Computed values

## SiO2 on (110)-oriented Si, Si atom (bonded to 1 O at 1.68 Å and 3 Si at 2.30 to 2.33 Å; 3.9 Å from the defect's centre; 1.1 Å into the Si from the interface) at a Si vacancy (charge -1; spin moment 1 μB; 1.0 Å into the Si from the interface) in a stack
HSE results
remark: one small model of the interface
intrinsic-atomic-orbital (IAO) charge of Si (ground state): 0.46 e